Calculated properties

amorphous In-Ga-O with In:Ga = 3:1, Ga atom (bonded to 4 O at 1.83 to 1.91 Å) (the higher in coupling of 2 such), quenched structure 3, no defects by r2SCAN with semicore states (remark: such values missed their lab check; a learned potential made the glass; the sign means little, as η is near 1) => ⁷¹Ga quadrupole coupling C_Q (eQV_zz/h) 11.9 MHz
InGaZnO4 with an amorphous structure, Ga atom (bonded to 4 O; 3.12 Å from the defect) at an O vacancy holding one H (charge +1; as H on metal; the missing O was bonded to 1 In, 2 Ga and 1 Zn; nearest metals Ga at 1.8 Å, Zn at 2.1 Å, In at 2.3 Å, Ga at 2.3 Å and Ga at 3.4 Å) by LAK on r2SCAN geometries (remark: such values missed their lab check; a learned potential made the glass) => ⁷¹Ga quadrupole coupling C_Q (eQV_zz/h) 18.5 MHz
Ga2O3 with an amorphous structure, Ga atom (bonded to 5 O at 1.81 to 2.04 Å), quenched structure 2, no defects by HSE06 on r2SCAN geometries (remark: such values missed their lab check; a learned potential made the glass) => ⁷¹Ga quadrupole coupling C_Q (eQV_zz/h) -27.9 MHz
amorphous In-Ga-Zn oxide (In:Ga:Zn = 3:2:1), Ga atom (neighbours O at 1.88, 1.89, 1.92 and 2.00 Å; H at 1.70 Å; nearest metal Zn at 3.02 Å; 1.7 Å from the defect) at an O vacancy holding one H (charge -1; as H on metal; the missing O was bonded to 2 In and 2 Ga; nearest metals In at 2.0 Å, In at 2.3 Å, Ga at 2.3 Å, Ga at 2.3 Å and In at 2.9 Å) by HSE06 on r2SCAN geometries (remark: such values missed their lab check; a learned potential made the glass; it may ionize in a larger cell; metals trap two of the electrons, and in HSE06 such forms are almost never as stable as charge +1) => ⁷¹Ga quadrupole coupling C_Q (eQV_zz/h) 18.3 MHz, asymmetry parameter η of the electric field gradient tensor 0.37
amorphous Ga-Zn oxide (Ga:Zn = 1:5), Ga atom (bonded to 4 O; 3.92 Å from the defect) at interstitial H (charge -1; as H on metal; nearest metals Zn at 1.6 Å, Zn at 2.7 Å, Zn at 2.8 Å, Zn at 3.0 Å and Zn at 3.2 Å) by LAK on r2SCAN geometries (remark: such values missed their lab check; a learned potential made the glass; usually not the lowest form at this charge; includes a lasting rearrangement of the glass) => ⁷¹Ga quadrupole coupling C_Q (eQV_zz/h) 22.8 MHz
a-InGaZnO (In:Ga:Zn = 1:2:1), Ga atom (bonded to 5 O; 3.82 Å from the defect) at an O vacancy holding two H (charge 0; as two H on metals; the missing O was bonded to 1 In, 2 Ga and 1 Zn; nearest metals Ga at 1.8 Å, Ga at 2.1 Å, In at 2.1 Å, Zn at 2.6 Å and Zn at 3.6 Å) by HSE06 on r2SCAN geometries (remark: such values missed their lab check; a learned potential made the glass) => ⁷¹Ga quadrupole coupling C_Q (eQV_zz/h) 27.1 MHz
a-InGaZnO (In:Ga:Zn = 2:3:1), Ga atom (bonded to 4 O at 1.84 to 2.00 Å), quenched structure 1, no defects by HSE06 on r2SCAN geometries (remark: such values missed their lab check; a learned potential made the glass; the sign means little, as η is near 1) => ⁷¹Ga quadrupole coupling C_Q (eQV_zz/h) -18.6 MHz
a-InGaZnO (In:Ga:Zn = 1:3:2), Ga atom (neighbours O at 1.83, 1.88 and 1.89 Å; H at 1.58 Å; nearest metal Ga at 2.99 Å; 1.58 Å from the defect) at an O vacancy holding two H (charge 0; as two H on metals; the missing O was bonded to 2 Ga and 1 Zn; nearest metals Ga at 1.7 Å, Zn at 2.0 Å, Ga at 2.0 Å, Ga at 3.1 Å and In at 3.4 Å) by HSE06 on r2SCAN geometries (remark: such values missed their lab check; a learned potential made the glass) => ⁷¹Ga quadrupole coupling C_Q (eQV_zz/h) 19.8 MHz, asymmetry parameter η of the electric field gradient tensor 0.81
a-InGaZnO (In:Ga:Zn = 2:1:1), Ga atom (bonded to 4 O; 3.71 Å from the defect) at an O vacancy holding one H (charge +1; as H on metal; the missing O was bonded to 1 In, 1 Ga and 1 Zn; nearest metals Ga at 1.8 Å, In at 2.3 Å, Zn at 2.6 Å, Ga at 3.3 Å and Zn at 3.5 Å) by HSE06 on r2SCAN geometries (remark: such values missed their lab check; a learned potential made the glass; the sign means little, as η is near 1) => ⁷¹Ga quadrupole coupling C_Q (eQV_zz/h) 13.2 MHz
a-InGaZnO (In:Ga:Zn = 2:2:1), Ga atom (bonded to 4 O; 2.99 Å from the defect) at interstitial H (charge -1; as a hydroxyl; nearest metals Zn at 2.5 Å, Ga at 2.5 Å, In at 2.7 Å, Ga at 2.8 Å and Ga at 2.8 Å) by HSE06 on r2SCAN geometries (remark: such values missed their lab check; a learned potential made the glass; metals trap two of the electrons, and in HSE06 such forms are almost never as stable as charge +1) => ⁷¹Ga quadrupole coupling C_Q (eQV_zz/h) -13.5 MHz
amorphous Ga-Zn-O with Ga:Zn = 5:1, Ga atom (with a share of the trapped electrons; neighbours O at 1.86, 1.88 and 1.93 Å; nearest metal Ga at 2.45 Å; 1.53 Å from the defect) at an O vacancy (charge 0; the missing O was bonded to 3 Ga; nearest metals Ga at 1.5 Å, Ga at 1.9 Å, Ga at 2.5 Å, Ga at 3.1 Å and Ga at 3.5 Å) by r2SCAN meta-GGA (remark: such values missed their lab check; a learned potential made the glass; the sign means little, as η is near 1) => ⁷¹Ga quadrupole coupling C_Q (eQV_zz/h) 16.9 MHz, asymmetry parameter η of the electric field gradient tensor 0.90
a-InGaZnO (In:Ga:Zn = 3:1:2), Ga atom (bonded to 5 O at 1.83 to 2.17 Å), quenched structure 4, no defects by r2SCAN meta-GGA (remark: such values missed their lab check; a learned potential made the glass) => ⁷¹Ga quadrupole coupling C_Q (eQV_zz/h) -21.2 MHz, asymmetry parameter η of the electric field gradient tensor 0.89
a-InGaZnO (In:Ga:Zn = 1:3:6), Ga atom (bonded to 4 O; 3.97 Å from the defect) at an O vacancy holding one H (charge -1; as H on metal; the missing O was bonded to 1 Ga and 2 Zn; nearest metals Ga at 1.5 Å, Zn at 1.7 Å, Zn at 1.8 Å, Zn at 2.7 Å and Ga at 3.3 Å) by HSE06 on r2SCAN geometries (remark: such values missed their lab check; a learned potential made the glass; metals trap two of the electrons, and in HSE06 such forms are almost never as stable as charge +1) => ⁷¹Ga quadrupole coupling C_Q (eQV_zz/h) -17.6 MHz
amorphous Ga-Zn-O with Ga:Zn = 2:1, Ga atom (bonded to 4 O; 3.33 Å from the defect) at an O vacancy holding one H (charge -1; as H on metal; the missing O was bonded to 2 Ga and 1 Zn; nearest metals Ga at 1.4 Å, Zn at 1.5 Å, Ga at 2.1 Å, Zn at 3.1 Å and Ga at 3.3 Å) by r2SCAN meta-GGA (remark: such values missed their lab check; a learned potential made the glass; metals trap two of the electrons, and in HSE06 such forms are almost never as stable as charge +1; the sign means little, as η is near 1) => ⁷¹Ga quadrupole coupling C_Q (eQV_zz/h) -13.7 MHz, asymmetry parameter η of the electric field gradient tensor 0.92
amorphous In-Ga oxide (In:Ga = 1:2), Ga atom (bonded to 5 O; to 4 O without the defect; 3.83 Å from the defect) at interstitial H (charge -1; as a hydroxyl; nearest metals Ga at 2.5 Å, In at 2.6 Å, Ga at 2.7 Å, In at 2.7 Å and In at 3.5 Å) by HSE06 on r2SCAN geometries (remark: such values missed their lab check; a learned potential made the glass; metals trap two of the electrons, and in HSE06 such forms are almost never as stable as charge +1; includes a lasting rearrangement of the glass) => ⁷¹Ga quadrupole coupling C_Q (eQV_zz/h) 11.6 MHz
amorphous In-Ga-O with In:Ga = 1:5, Ga atom (neighbours O at 1.82, 1.90, 1.97 and 1.98 Å; H at 1.74 Å; nearest metal Ga at 2.79 Å; 1.74 Å from the defect) at interstitial H (charge -1; as H on metal; nearest metals Ga at 1.7 Å, In at 2.0 Å, Ga at 3.1 Å, Ga at 3.2 Å and Ga at 3.2 Å) by r2SCAN meta-GGA (remark: such values missed their lab check; a learned potential made the glass; usually not the lowest form at this charge; includes a lasting rearrangement of the glass) => ⁷¹Ga quadrupole coupling C_Q (eQV_zz/h) -6.3 MHz, asymmetry parameter η of the electric field gradient tensor 0.48
amorphous In-Ga-O with In:Ga = 1:1, Ga atom (bonded to 5 O at 1.89 to 2.09 Å), quenched structure 3, no defects by HSE06 on r2SCAN geometries (remark: such values missed their lab check; a learned potential made the glass) => ⁷¹Ga quadrupole coupling C_Q (eQV_zz/h) -13.5 MHz
a-InGaZnO (In:Ga:Zn = 5:1:6), Ga atom (bonded to 4 O at 1.84 to 1.88 Å), quenched structure 4, no defects by LAK on r2SCAN geometries (remark: such values missed their lab check; a learned potential made the glass) => ⁷¹Ga quadrupole coupling C_Q (eQV_zz/h) -12.4 MHz
a-InGaZnO (In:Ga:Zn = 4:1:1), Ga atom (bonded to 4 O; 3.75 Å from the defect) at an O vacancy (charge +2; the missing O was bonded to 4 In; nearest metals In at 2.3 Å, In at 2.3 Å, In at 2.5 Å, In at 2.6 Å and Ga at 3.7 Å) by HSE06 on r2SCAN geometries (remark: such values missed their lab check; a learned potential made the glass) => ⁷¹Ga quadrupole coupling C_Q (eQV_zz/h) 16.8 MHz
a-InGaZnO (In:Ga:Zn = 4:2:3), Ga atom (bonded to 4 O; 3.76 Å from the defect) at an O vacancy holding one H (charge +1; as H on metal; the missing O was bonded to 2 In and 2 Zn; nearest metals In at 2.0 Å, Zn at 2.2 Å, In at 2.3 Å, Zn at 2.6 Å and In at 3.4 Å) by LAK on r2SCAN geometries (remark: such values missed their lab check; a learned potential made the glass) => ⁷¹Ga quadrupole coupling C_Q (eQV_zz/h) 17.1 MHz